Calculated properties

Formula & Symmetry & System & Method & Remark & Result \\
\hline
Mn4Al11 & P-1 & (110) surface & r2SCAN & - & E$_{vac}$ − E$_{F}$ 4.36 eV \\
CrAuAl$_{2}$ & Pmmn & - & r2SCAN & the magnetic order is undecided & largest local moment 2.98 Bohr magnetons; J$_{s}$ 0.06 T; magnitude of the spin polarization at the Fermi level 13 % \\
EuNi$_{3}$N$_{3}$ & Pmm2 & - & r2SCAN & the magnetic order is undecided & largest local moment 6.50 Bohr magnetons; J$_{s}$ 0.49 T; magnitude of the spin polarization at the Fermi level 66 % \\
niobium diphosphide & P2$_{1}$/c & non-spin-polarized & r²SCAN+rVV10 & - & heat of formation -0.59 eV atom⁻¹ \\